Task: estimate the vdW-DF3-opt1 result for WInCl6 in F-43m.
Answer: cell volume per atom 27.2 Å^3/atom

Task: estimate the SevenNet-0 (machine-learned potential) result for Er2CF2 in #164 (remark: doubtful: it relaxed to a cell whose proportions differ from the given one's by over 8%).
Answer: E_f -2.48 eV atom⁻¹

Task: estimate the CAM-B3LYP result for KBaBi in #216 (remark: without LO-TO splitting).
Answer: highest Γ-point phonon frequency 110 cm-1

Task: estimate the r2SCAN-L result for MgVO3 in R-3 (spins ferromagnetic).
Answer: DOS near E_F (about ±0.4 eV) 0.490 states/eV per atom, spin polarisation near the Fermi level 99.63 % and max. atomic spin moment m_s 0.981 μB

Q: What does r2SCAN+D3(BJ) give for ScAsO3 in #160?
A: The hole effective mass m_h* harmonically averaged over directions is 1.844 m0.

Q: What does rVV10 give for C4H7BrINS2 in #9 ([100] axis strained uniaxially by -3%)?
A: The hole effective mass m_h* harmonically averaged over directions is 2.177 m0, the E_strain is 0.194 meV per atom and the uniaxial stress σ (positive in tension) is -0.137 GPa.

Task: estimate the MGGAC result for Cr3WB4 in #7 (+1.2% isotropic strain within the (001) plane).
Answer: calculated band-gap energy 0.00 eV

Q: What does PBEsol give for Pd3CoPtNi5 in #6 (+3% isotropic strain within the (001) plane)?
A: The calculated band-gap energy is 0.00 eV.

Task: estimate the PET-OMat-S (machine-learned potential) result for Ti2Cr2C3 in #166.
Answer: cell volume per atom 10.4 Å^3/atom

Q: What does LDA give for Ni4AgSe8 in F-43m?
A: The cell volume per atom is 19.2 Å^3/atom.

Q: What does HSE06 give for Ga2As2Se3Te3 in #10 ([010] axis strained uniaxially by +0.5%)?
A: The calculated band-gap energy is 0.00 eV.

Q: What does LDA give for MgAg2MnO4 in #10 (-2.25% isotropic strain within the (001) plane)?
A: The max. atomic spin moment m_s is 2.639 μB.

Q: What does optPBE-vdW give for Br3F in Cmc21 (at 2 GPa)?
A: The cell volume per atom is 25.3 Å^3/atom.

Q: What does PBEsol+SOC give for Mn3FeCo4 in #123?
A: The DOS near E_F (about ±0.2 eV) is 0.770 states/eV per atom, the max. atomic spin moment m_s is 2.824 μB and the magnitude of the largest atomic orbital magnetic moment is 0.059 μB.

Task: estimate the r2SCAN result for CdSnS in #156.
Answer: E_f -0.21 eV atom⁻¹

Q: What does HSE06 give for Cu5PS4Cl2 in Amm2?
A: The calculated smallest direct gap is 2.592 eV.

Q: What does HSE06 give for K2CuAuI6 in #139 (remark: doubtful: the result may have an error that comes from the set-up or the analysis)?
A: The reflectivity at 589 nm is 34.17 %.

Q: What does r2SCAN give for MgSnP2O8 in C2/m (+0.5% biaxial strain in the (010) plane)?
A: The electron effective mass is 0.57 m0.

Q: What does r2SCAN give for CaRh5 in #191?
A: The cell volume per atom is 16.8 Å^3/atom.

Task: estimate the r2SCAN+rVV10 result for ZrSnPtS6 in P-31c.
Answer: cell volume per atom 22.3 Å^3/atom

When unstrained PbS (NaCl type, Fm-3m) is measured, the band gap is 0.42 eV.
Task: estimate the r2SCAN0 result for PbS in P63mc (+1% biaxial strain in the (0001) plane).
Answer: calculated band-gap energy 1.57 eV

Q: What does HSE06 give for Pb2AlTaO6 in #123?
A: The calculated smallest direct gap is 2.500 eV and the median photon energy hν for optical transitions is 7.344 eV.

Q: What does rev-vdW-DF2 give for HfPtSe2Te2 in #12?
A: The cell volume per atom is 25.5 Å^3/atom.

Q: What does r2SCAN give for Ti5Mo4 in #164 (-1.2% isotropic strain within the (10-10) plane)?
A: The c lattice constant is 7.850 angstrom, the mass per unit volume is 7.233 g/cm3, the average nearest-neighbor distance ⟨d_NN⟩ is 2.504 angstrom, the shortest Ti–neighbor distance in the first coordination shell is 2.488 angstrom, the longest Ti–neighbour distance in the first coordination sphere is 3.261 angstrom and the lattice strain Δd/d_0 of the (10-10) planes is 1.288 %.

Q: What does MACE-MPA-0 (machine-learned potential) give for SrPbHgO2Cl2 in Cm?
A: The K_0 is 35 GPa.

Q: What does r2SCAN give for ordered MnSe0.5Te0.5 in #59 (+1% isotropic strain within the (001) plane) (remark: not the ground state)?
A: The DOS near E_F (about ±0.2 eV) is 0.124 states/eV per atom, the spin polarisation near the Fermi level is 47.06 %, the max. atomic spin moment m_s is 4.515 μB, the E_strain is 1.502 meV per atom and the avg. in-plane stress (+ = tension) is 1.106 GPa.

Task: estimate the MACE-MPA-0+D3(BJ) (machine-learned potential) result for ordered Ga0.4Al0.6P in #8 ([100] axis strained uniaxially by +1.5%).
Answer: E_strain 1.943 meV per atom and uniaxial stress σ (positive in tension) 2.056 GPa

Task: estimate the PBEsol result for AlW5 in #12 (remark: without LO-TO splitting).
Answer: highest Γ-point phonon frequency 323 cm-1

Experiment gives ZrSi2 (orthorhombic, Cmcm) a density of 4860 kg/m³.
Task: estimate the r2SCAN result for ZrSi2 in #180.
Answer: mass per unit volume 4.909 g/cm3, average nearest-neighbor distance ⟨d_NN⟩ 2.696 angstrom, lattice parameter along the a axis 5.000 angstrom, c lattice constant 6.907 angstrom and avg. NN distance at the Zr site (10 neighbors) 2.829 angstrom

Task: estimate the r2SCAN result for NaSeO2F in #11.
Answer: cell volume per atom 14.8 Å^3/atom

Task: estimate the r2SCAN result for W6Mo3Cr3C7N5 in #1 (-0.5% isotropic strain within the (001) plane).
Answer: DOS near E_F (about ±0.4 eV) 0.316 states/eV per atom, E_strain 1.173 meV per atom and avg. in-plane stress (+ = tension) -3.905 GPa

Task: estimate the MS-PBEl result for ZrSnPt3Se10 in P3m1.
Answer: DOS near E_F (about ±0.4 eV) 0.136 states/eV per atom